Calculated properties

According to rev-vdW-DF2//r2SCAN+rVV10, the etch step (*O)Si(CH3)3 + HF(g) + NH3(g) → (*O)SiF(CH3)2 + CH4(g) + NH3(g) (HF replacing CH3, with NH3 as the proton's relay) on α-cristobalite SiO2(101) with surface densities of 2.4 × 10^14 cm⁻² OSiMe3 and 2.4 × 10^14 cm⁻² OH (cell area 1.63 nm²) (remark: not checked against measurements; a better way to the gas may need less) has a total desorption energy of both volatile products of 0.61 eV. According to HSE06-D3(BJ)//r2SCAN+rVV10, the etch step *Zn + *OH + HF(g) + H2O(g) → *Zn-F + H2O(g) + H2O(g) (HF turning OH into H2O, with H2O as the proton's relay, with its F going to Zn) on amorphous InGaZnO4 with 6.9 OH per nm² (1.16 nm² cell) (remark: not checked against measurements; a better way to the gas may need less; one patch of a glass that a learned potential made; the surface is metastable, as it has a lower form) has a total desorption energy of both volatile products of 2.28 eV. According to rev-vdW-DF2//r2SCAN+rVV10, the etch step *Hf + *NH2 + HCl(g) + H2O(g) → *Hf-Cl + H2O(g) + NH3(g) (HCl turning NH2 into NH3, with H2O as the proton's relay) on aminated m-HfO2(001) with 3.8 bridging NH2 and 3.8 bridging OH per nm² (cell area 1.06 nm²) (remark: not checked against measurements; a better way to the gas may need less; the surface is metastable, as it has a lower form) has a total desorption energy of both volatile products of 1.40 eV. At the r2SCAN+rVV10 level, the etch step *Al + *NH2 + HF(g) + H2O(g) → *Al-F + H2O(g) + NH3(g) (HF turning NH2 into NH3, with H2O as the proton's relay) on AlN(0001) surface with three quarters of its outermost Al atoms capped by NH2 and the remainder by NH3 (in-plane cell area of 1.00 nm²) (remark: not checked against measurements; includes a rearrangement after desorption; the polar slab has an unscreened field) shows an energy cost of releasing both volatile products from the surface into the gas phase of -1.85 eV. According to HSE06-D3(BJ)//r2SCAN+rVV10, the etch step *Ga + *OH + HF(g) + H2O(g) → *Ga-F + H2O(g) + H2O(g) (HF turning OH into H2O, with H2O as the proton's relay) on GaAs(110), with one OH on each top Ga and one H on each top As (1.35 nm² cell) (remark: not checked against measurements; a better way to the gas may need less; the surface is metastable, as it has a lower form) has a total desorption energy of both volatile products of 1.44 eV.